First-principles data

PBEsol on HSE06 geometries gives a Si dangling bond (backed by two Si and one O) with added F (charge 0; 0.7 Å into the Si from the interface; nearest its centre are F at 0.8 Å, Si at 0.8 Å and O at 2.0 Å) in a stack of Si(001) with an overlayer of SiO2 (remark: atoms' shifts narrowly missed their lab check; one small model of the interface) an initial-state Si 2p binding-energy shift caused by the defect (one atom 4.3 Å from the defect's centre) of 0.02 eV, an initial-state Si 2p binding-energy shift caused by the defect (one atom 4.4 Å from the defect's centre) of 0.03 eV and an initial-state Si 2p binding-energy shift caused by the defect (one atom 4.6 Å from the defect's centre) of -0.05 eV.